Q: What does ωB97M-V//r²SCAN+rVV10 give for the reaction N-H* + Ti(NMe2)4 → N-Ti(NMe2)3* + HNMe2 (Ti(NMe2)4 = tetrakis(dimethylamido)titanium) at a full inhibitor layer of acetylacetone (enol) (bound by Hacac + NH2* → C5H7O2* + NH3; 3.4 per nm²), less one molecule per cell, on amorphous Si3N4 with surface densities of 4.3 NH2 and 4.3 NH per nm² (1.16 nm² supercell) (remark: not checked against measurements; a higher saddle may lie on the way; from a constrained structure, not a true saddle; its edge-sharing tetrahedra may be unusually reactive; one patch of a glass that a learned potential made; the slab has a lower form)?
A: The apparent barrier (transition state vs. separated reactants) is 1.87 eV, the ΔE‡ (from the adsorbed state) is 2.50 eV and the ETS(inhibited) − ETS(uninhibited), each at its best site is 2.20 eV.

Q: What does optB88-vdW//r²SCAN+rVV10 give for the reaction [C2H5S]* + HfCp(NMe2)3 → NMe2* + [C2H5S]Hf(C5H5)(NMe2)2 (HfCp(NMe2)3 = (cyclopentadienyl)tris(dimethylamido)hafnium) at a full inhibitor layer of diethyl sulfide (bound by Et2S → C2H5S* + C2H5*; 2.7 per nm²) on clean W(110) (1.48 nm² supercell) (remark: not checked against measurements; from a constrained structure, not a true saddle)?
A: The apparent barrier (transition state vs. separated reactants) is 2.00 eV and the ΔE‡ (from the adsorbed state) is 2.93 eV.

Q: What does rev-vdW-DF2//r²SCAN+rVV10 give for the reaction RuCpEt(CO)2 → Ru(C5H5)Et(CO)* + CO* (RuCpEt(CO)2 = dicarbonyl(cyclopentadienyl)(ethyl)ruthenium) at a full inhibitor layer of aniline (bound by aniline → C6H6N* + ½ H2; 1.9 per nm²), less one molecule per cell, on clean Ru(0001) (1.57 nm² supercell) (remark: not checked against measurements)?
A: The apparent barrier (transition state vs. separated reactants) is -2.54 eV, the ΔE‡ (from the adsorbed state) is 0.17 eV, the ETS(inhibited) − ETS(uninhibited), each at its best site is 0.11 eV and the reaction energy from the separated reactants to the adsorbed products is -3.06 eV.

Task: estimate the r²SCAN+rVV10 result for the reaction [C5H9O2]* + Mo(CO)6 → [C5H9O2]Mo(CO)5* + CO at a full inhibitor layer of pivalic acid (bound by tBuCOOH + OH* → C5H9O2* + H2O; 2.8 per nm²), less one molecule per cell, on OH-terminated amorphous SiO2 (4.1 OH nm⁻²) (1.45 nm² supercell) (remark: not checked against measurements; an unconfirmed saddle; one patch of a glass that a learned potential made; the slab has a lower form).
Answer: apparent barrier (transition state vs. separated reactants) 0.66 eV and ΔE‡ (from the adsorbed state) 1.33 eV

Q: What does rev-vdW-DF2//r²SCAN+rVV10 give for the reaction [C4H9O3P]H* + RuCp2 → [C4H9O3P]Ru(C5H5)* + CpH (RuCp2 = bis(cyclopentadienyl)ruthenium) at a full inhibitor layer of butylphosphonic acid (bound by BuPO3H2 → PC4H10O3* + ½ H2; 5.6 per nm²) on TiN (100), bare (1.78 nm² supercell) (remark: not checked against measurements; from a constrained structure, not a true saddle)?
A: The apparent barrier (transition state vs. separated reactants) is 8.86 eV.

Task: estimate the rev-vdW-DF2//r²SCAN+rVV10 result for the reaction MoCl5 → MoCl4* + Cl* at a full inhibitor layer of butanoic acid (bound by nPrCOOH → C4H7O* + O* + ½ H2; 3.9 per nm²), less one molecule per cell, on clean Mo(110) (1.54 nm² supercell) (remark: not checked against measurements; other bonds change too).
Answer: apparent barrier (transition state vs. separated reactants) -2.51 eV and reaction energy from the separated reactants to the adsorbed products -3.17 eV

Task: estimate the HSE06-D3(BJ)//r²SCAN+rVV10 result for the reaction [C2H3O2]* + Ru(tmm)(CO)3 → [C2H3O2]Ru(tmm)(CO)2* + CO (Ru(tmm)(CO)3 = tricarbonyl(trimethylenemethane)ruthenium) at a full inhibitor layer of acetic acid (bound by AcOH + OH* → C2H3O2* + H2O; 5.6 per nm²), less one molecule per cell, on Cu2O(100) with 5.6 bridging OH/nm² (model of native copper oxide) (1.43 nm² supercell) (remark: not checked against measurements; an unconfirmed saddle).
Answer: apparent barrier (transition state vs. separated reactants) 1.48 eV and ΔE‡ (from the adsorbed state) 2.19 eV

Q: What does rev-vdW-DF2//r²SCAN+rVV10 give for the reaction Hf(NEtMe)4 → HfC12H32N4(H)* (in which the surface's O-H bond parts, with what it took from the surface in brackets; Hf(NEtMe)4 = tetrakis(ethylmethylamido)hafnium) at a full inhibitor layer of butanethiol (bound by BuSH + OH* → C4H9S* + H2O; 3.3 per nm²) on OH-terminated amorphous HfO2 (6.7 OH nm⁻²) (1.19 nm² supercell) (remark: not checked against measurements; from a constrained structure, not a true saddle; one patch of a glass that a learned potential made; the top may be a constrained point on the way into the layer)?
A: The apparent barrier (transition state vs. separated reactants) is -0.03 eV and the ETS(inhibited) − ETS(uninhibited), each at its best site is 1.20 eV.

Q: What does rev-vdW-DF2//r²SCAN+rVV10 give for the reaction AsH2C(CH3)3(g) → AsHC(CH3)3* + H* (dissociative adsorption) at the two atoms of the upper terrace's last dimer (bare Si and bare Si) on clean stepped Si(001)-2×1 with rebonded SB steps (4.73 nm² surface cell) (remark: r2SCAN+rVV10 missed its lab check on barriers; a bare dimer is flat rather than buckled in some state; the steps were kept buckled, though a level form with spins is lower in some methods)?
A: The apparent activation energy (TS relative to the separated reactants) is -0.68 eV.

Task: estimate the r²SCAN on r²SCAN+rVV10 geometries result for the reaction Si-O + NH3 → Si-NH2 + H-O of one molecule with one Si-O bond in carbon-doped oxide (SiCOH) with one CH3 for every three Si (amorphous Si30C10O55H30 model) (minimum from a search over such bonds) (remark: barely checked against measurements; the glass is a bond-switching model; probably about 0.2 eV too low, to judge by coupled cluster on molecules).
Answer: transition-state energy relative to the gas-phase molecule and pristine glass 0.77 eV

Q: What does rev-vdW-DF2//r²SCAN+rVV10 give for the reaction O-H* + MoO2Cl2 → O-MoO2Cl* + HCl at a full inhibitor layer of bis(dimethylamino)dimethylsilane (bound by SiMe2(NMe2)2 + 2 H* → SiC4H13N* + C2H7N; 2.0 per nm²), less one molecule per cell, on amorphous WO3 with 4.1 × 10¹⁴ OH/cm² (model of W native oxide) (1.46 nm² supercell) (remark: not checked against measurements; from a constrained structure, not a true saddle; one patch of a glass that a learned potential made)?
A: The apparent barrier (transition state vs. separated reactants) is -0.67 eV, the ΔE‡ (from the adsorbed state) is 0.47 eV and the ETS(inhibited) − ETS(uninhibited), each at its best site is -0.56 eV.

Q: What does PBE0-D3(BJ) on r²SCAN+rVV10 geometries give for the reaction Si-O + NH3 → Si-NH2 + H-O of one molecule with one Si-O bond in H-free amorphous silicon oxycarbide with 9 at.% C (Si42C10O64 model) (for one representative 1.61 Å Si–O bond, attacked Si coordinated by 4 O, leaving O by 2 Si, Si–O–Si angle 122°) (remark: barely checked against measurements; the glass is a bond-switching model; probably about 0.2 eV too low, to judge by coupled cluster on molecules)?
A: The transition-state energy relative to the gas-phase molecule and pristine glass is 1.49 eV and the transition-state energy above the molecule's lowest state beside the bond is 1.94 eV.

Task: estimate the r²SCAN+rVV10 result for the reaction O-H* + MoO2Cl2 → O-MoO2Cl* + HCl at a full inhibitor layer of butylphosphonic acid (bound by BuPO3H2 + OH* → PC4H10O3* + H2O; 5.4 per nm²), less one molecule per cell, on OH-terminated amorphous Al2O3 (7.2 OH nm⁻²) (1.11 nm² supercell) (remark: not checked against measurements; a higher saddle may lie on the way; one patch of a glass that a learned potential made; the reference layer relaxed to a lower form; the slab has a lower form).
Answer: apparent barrier (transition state vs. separated reactants) -0.27 eV and ΔE‡ (from the adsorbed state) 0.94 eV

Task: estimate the rev-vdW-DF2//r²SCAN+rVV10 result for the reaction O-H* + Hf(NMe2)4 → O-Hf(NMe2)3* + HNMe2 (Hf(NMe2)4 = tetrakis(dimethylamido)hafnium) at a full inhibitor layer of butanal (bound by butanal + H* → C4H9O*; 3.0 per nm²), less one molecule per cell, on hydroxylated monoclinic ZrO2(-111), with 4.5 bridging OH per nm² (1.33 nm² cell) (remark: not checked against measurements; an unconfirmed saddle).
Answer: apparent barrier (transition state vs. separated reactants) -1.03 eV, ΔE‡ (from the adsorbed state) 0.48 eV and ETS(inhibited) − ETS(uninhibited), each at its best site 0.86 eV

Q: What does r²SCAN+rVV10 give for the reaction [C4H9O3P]H* + Hf(NMe2)4 → [C4H9O3P]Hf(NMe2)3* + HNMe2 (Hf(NMe2)4 = tetrakis(dimethylamido)hafnium) at a full inhibitor layer of butylphosphonic acid (bound by BuPO3H2 → PC4H10O3* + ½ H2; 5.4 per nm²) on clean Cu(111) (1.48 nm² supercell) (remark: not checked against measurements; from a constrained structure, not a true saddle)?
A: The apparent barrier (transition state vs. separated reactants) is 2.24 eV and the ΔE‡ (from the adsorbed state) is 2.78 eV.

Q: What does ωB97M-V//r²SCAN+rVV10 give for the reaction [C2H5O]* + MoO2Cl2 → Cl* + [C2H5O]MoO2Cl at a full inhibitor layer of ethanol (bound by EtOH + OH* → C2H5O* + H2O; 4.7 per nm²) on OH-terminated amorphous Ta2O5 (4.7 OH nm⁻²) (1.27 nm² supercell) (remark: not checked against measurements; from a constrained structure, not a true saddle; one patch of a glass that a learned potential made; the products lie above the transition state; the slab has a lower form)?
A: The apparent barrier (transition state vs. separated reactants) is -0.69 eV.